Computed values

Calculations on Cu replacing Al at the coincidence interface of Al3Sc(111) with O-terminated α-quartz SiO2(0001) (substituting on the most compressed Al site, one solute atom per 0.87 nm², matched at 3:4 surface cells, rotated by 30°, SiO2 strained by 1.7% and 1.7%) with r2SCAN (remark: not checked against measurements; an idealized interface, with no sites tried inside the SiO2; the partner has distorted; a lower structure may exist; the solute relaxes over 1 Å off that site) yield a solute segregation energy, referenced to a substitutional site in bulk Al3Sc (negative values favour segregation) of 0.36 eV. Calculations on Al-site Si at the [001] symmetric tilt Σ5 (310) boundary in the L1₂ intermetallic Al3Sc (substituting for Al 0.4 Å from the boundary plane, one solute atom per 1.06 nm²) with r2SCAN (remark: not checked against measurements) yield a solute segregation energy, referenced to a substitutional site in bulk Al3Sc (negative values favour segregation) of -0.35 eV. Calculations on Cl substituting for Sc at the coincidence interface of Al3Sc(111) with Ti-terminated TiN(111) (substituting for Sc 0.5 Å from the interface plane, one solute atom per 0.87 nm², matched at 1:4 surface cells, rotated by 0°, TiN strained by -3.4% and -3.4%) with r2SCAN (remark: not checked against measurements; an idealized interface, with no sites tried inside the TiN) yield a solute segregation energy, referenced to a substitutional site in bulk Al3Sc (negative values favour segregation) of -2.08 eV.